Calculated properties

cubic TiOsCoGa (space group F-43m, No. 216) by PBEsol+DMFT -> largest local d moment surviving at long times in the paramagnet 0.079 μB, largest instantaneous d-shell moment m_inst 1.529 μB, ratio of the quasiparticle effective mass to the band mass 1.344
trigonal Ca3As2 (tricalcium diarsenide) (space group P-3m1, No. 164) by BEEF-vdW (remark: doubtful: it relaxed to a cell whose proportions differ from the given one's by over 8%) -> average volume per atom 29.4 A^3/atom